Computed values

[rev-vdW-DF2] Ni(Me-amd)2 adsorbed on Al/Ni-terminated NiAl(110) precovered with 11.0 H per nm², 1.64 nm² cell, Me-amd: N,N'-dimethylacetamidinate: shortest Ni_ads–Ni_surf distance = 2.51 Å, nearest-neighbour Ni_ads–Al_surf distance = 2.53 Å, nearest-neighbour N_ads–Al_surf distance = 1.99 Å, longest Ni-N bond length in the adsorbate = 1.95 Å, longest C-N bond length in the adsorbate = 1.48 Å, C–C bond distance in the adsorbate = 1.51 Å